DFT results

Crystal  Symmetry  Method  K_0 [GPa]
Mg2Bi3SbO12  Cmm2  DFT (r2SCAN)  152
triclinic Ag3NaGe2S6  P1, triclinic  MACE-MPA-0 (machine-learned potential)  41
tetragonal Cu2La2SrBaB2O10  P4, tetragonal  SevenNet-l3i5 (machine-learned potential)  102
monoclinic NiRuGeSi  P2_1, monoclinic  DFT-PBEsol  204
monoclinic Al2Ga3As2P3  Cm, monoclinic  PET-OMAD-S (machine-learned potential)  74
hexagonal Al2BaP2  P6_3/mmc, hexagonal  MACE-MPA-0 (machine-learned potential)  67
monoclinic TaLa2SbO8  Cm, monoclinic  SevenNet-0 (machine-learned potential)  122
rhombohedral Zn2CdMg2S5  R3m, rhombohedral  DFT-PBEsol  65
rhombohedral ZnSiN2 (zinc silicon nitride)  R3m, rhombohedral  PET-MAD-S 1.6+D3(BJ) (machine-learned potential)  192
trigonal ZnHgSe2  P3m1, trigonal  Stillinger-Weber (force field)  59
rhombohedral Bi2CuLiO6  R32, rhombohedral  MACE-MPA-0 (machine-learned potential)  80
ZrVTeS7  P1  SevenNet-l3i5 (machine-learned potential)  37